compound & space group & case & theory & remark & result \\
\hline
C$_{2}$H$_{6}$ on bare beta-Si$_{3}$N$_{4}$(0001) & - & coverage 0.67 per nm², reacted: split into C2H5 (on Si) and H (on N), 1 C-H bond opened & r2SCAN+rVV10 & not checked against measurements; the surface is metastable, as it has a lower form; other products may be lower & reactive adsorption energy from the gas (negative if exothermic) -2.04 eV \\
the aqueous oxidation of the Si-Si bond of SiH2-SiH2 in the ring SiH2(SiH2)4 (a cluster model of amorphous silicon) by peracetic acid & - & 3 further explicit waters, etchant at 1 mol/L, an alternative to the lowest path found, one-step oxidation & ωB97M-V/C-PCM//B3LYP-D4 & this method missed its lab check & free energy of activation ΔG$_{act}$ (25 °C, max. rise from reactants or any prior minimum) 124.6 kJ/mol \\
Si & Fd$\bar{3}$m & selenium replacing silicon at the Frank partial dislocation bordering an inserted extra plane, Burgers vector 1/3⟨111⟩, line along ⟨110⟩, fault plane (111), core structure: 5/7 ring, with every atom fourfold, one defect per 15.4 Å of line & HSE06 on r2SCAN geometries & the same calculation in r2SCAN missed its lab check & dislocation binding energy for a Fermi level 0.19 eV above the valence band maximum, positive if attractive 0.75 eV; dislocation binding energy for a Fermi level 0.8 eV above the valence band maximum, positive if attractive 1.58 eV \\
RhAl & Pm-3m & W migration by the vacancy mechanism, on Al's site, paired with a vacancy of Al & r2SCAN meta-GGA & this method missed its lab check & diffusion activation energy at constant vacancy concentration 3.23 eV \\
vacant O site near the junction of GeO$_{2}$ with the (111) surface of Ge & - & 0.6 Å from interface 1 in a-GeO$_{2}$, coordinated by 2 Ge & HSE06 hybrid DFT & one site in one model; one charge is only metastable; not converged with the cell's size; this method missed its lab check & unrelaxed charge transition level (+2 → +1, initial-state geometry) with respect to the valence band top of Ge -0.08 eV; relaxation energy after the vertical transition from charge +2 to +1 0.28 eV; ΔQ = (Σ m$_{i}$ ΔR_i²)^½ between charge states +2 and +1 4.2 amu^½ Å \\
cyclo[C(CH)CHCHCHCH]* → cyclo[C(C)CHCHCHCH]* + H* over Si-terminated HfSi(210) in the b < c < a axis setting & - & - & rev-vdW-DF2 & - & C-H bond length in the transition state (breaking bond) 1.67 Å; ν‡ (magnitude of the imaginary frequency, fixed slab) 1128 1/cm; net Bader charge of the adsorbate at the transition state -1.84 e; ΔZPE‡ (forward) -0.14 eV \\
transition state in the aqueous cleavage of the Ge-H bond of GeH3-H by HF2⁻ with NH4⁺ & - & 3 further explicit waters, etchant at 1 mol/L, its parts already together, direct path with no adduct; at this point: Ge-F forms, Ge-H breaks and H transfer & B3LYP-D4/C-PCM & - & d(Ge–H) for the bond to the leaving group 1.892 Å; imag. freq. (abs. value) 622 1/cm; forming Ge–F bond distance 1.976 Å; attack angle relative to the bond to the leaving group 178 deg \\
gas-phase dissociation MoF5(hmds)⁺ → MoF5⁺ + hmds & - & hmds: bis(trimethylsilyl)amido & ωB97M-V//ωB97X-D3(BJ) & not checked against measurements; the ion is at best metastable & dissociation energy at 0 K 3.13 eV \\